Crystal & Space group & Method & Average volume of cesium atoms by Bader partitioning [Å3] & Average volume of cerium atoms by Bader partitioning [Å3] & Average volume of yttrium atoms by Bader partitioning [Å3] & Average volume of sulfur atoms by Bader partitioning [Å3] \\
\hline
Cs$_2$CeY$_2$S$_6$ & C2/m & r2SCAN+rVV10 & 37.5 & 18.4 & 14.6 & 33.9 \\